Computed values

Task: estimate the AM05 result for LaYCo4Au4As4 (space group Pm) (remark: doubtful: it includes the strain energy of another functional's geometry).
Answer: E_f -0.26 eV atom⁻¹

Q: What does MACE-MPA-0 (machine-learned potential) give for a sheet of ScBi3S2Se2Te2?
A: The E_f is -0.67 eV atom⁻¹.

Q: What does PET-MAD-S 1.6 (machine-learned potential) give for Pb4SnSeTe3S (space group #44)?
A: The E_f is -0.51 eV atom⁻¹.

Task: estimate the MACE-MPA-0 (machine-learned potential) result for an atomically thin sheet of HfS2 (space group #194) (1-layer-thick film) (remark: doubtful: it includes the strain energy of another functional's geometry).
Answer: E_f -1.35 eV atom⁻¹

Q: What does DFT-LDA give for LaCu2InO4 (space group C2/m) (remark: doubtful: it includes the strain energy of another functional's geometry)?
A: The E_f is -1.78 eV atom⁻¹.

Q: What does GGA-PBE give for ordered NiGe0.5Si0.5 (space group #4) (remark: doubtful: it includes the strain energy of another functional's geometry)?
A: The E_f is -0.21 eV atom⁻¹.

Task: estimate the PBE+D3(BJ) result for HfTaSe2Te2 (space group #6).
Answer: E_f -0.79 eV atom⁻¹

Q: What does WC give for ScBiO2S (space group #63) (remark: doubtful: it includes the strain energy of another functional's geometry)?
A: The E_f is -1.97 eV atom⁻¹.

Q: What does PET-OMat-S+D3(BJ) (machine-learned potential) give for Bi2InSbTe3Se3 (space group #8)?
A: The E_f is -0.29 eV atom⁻¹.

Task: estimate the GGA-PBEsol result for chalcopyrite AgInSe2 (space group I-42d) (remark: doubtful: it includes the strain energy of another functional's geometry).
Answer: E_f -0.36 eV atom⁻¹
Experiment gives it a formation enthalpy of -241.8 kJ/mol.

Q: What does GGA-PBE give for Ba4Sn2TiRuO12 (space group #139)?
A: The E_f is -2.33 eV atom⁻¹.

Q: What does GGA-PBE give for BaSn (space group #63)?
A: The E_f is -0.71 eV atom⁻¹.